First-principles data

compound & symmetry & case & method & remark & maximum zone-center phonon frequency (no LO-TO splitting) [1/cm] \\
\hline
ordered In0.25Al0.75N & Amm2 & under biaxial strain of +1.5% in the (001) plane & DFT (PBEsol) & without LO-TO splitting & 724 \\
ICl & Cmcm & - & optB86b-vdW & doubtful: it relaxed to a cell whose proportions differ from the given one's by over 8%; without LO-TO splitting & 247 \\
TiTaCSi & Pmm2 & - & DFT (PBEsol) & without LO-TO splitting & 709 \\
LuNi4Al & F-43m & - & PET-OMat-S (machine-learned potential) & without LO-TO splitting & 351 \\
ordered Mg0.2Cd0.8Se & R3m & under biaxial strain of +1.2% in the (0001) plane & r2SCAN meta-GGA & without LO-TO splitting & 297 \\
Al2SSe2 & Cc & +2% biaxial strain in the (010) plane & r²SCAN+D3(BJ) & without LO-TO splitting & 493 \\
RhAg2 & I4/mmm & - & HSE06 hybrid DFT & without LO-TO splitting & 170 \\
Al3GaInN5 & Imm2 & - & r2SCAN meta-GGA & without LO-TO splitting & 766 \\